Calculated properties

DFT (r2SCAN) gives the Ti<sub>2</sub>Ag (101) surface in #139 (d<sub>slab</sub> = 14.1 Å) a computed VBM–CBM gap of 0.00 eV.
DFT (r2SCAN) gives the Ac<sub>4</sub>CoCl<sub>5</sub> (100) surface in #71 (d<sub>slab</sub> = 4.0 Å) a surface energy σ of 0.51 J/m².
DFT (r2SCAN) predicts that the (001) surface of VW4Si10 in Fmmm (11.3 Å film) has a work function φ of 4.27 eV.
PET-OMat-S (machine-learned potential) gives neutral molybdenum on the tungsten site in WMo<sub>3</sub>C<sub>4</sub> in #31 (32-site supercell, all Δμ = 0 relative to the elemental phases) a formation energy E<sub>f</sub> of -0.06 eV.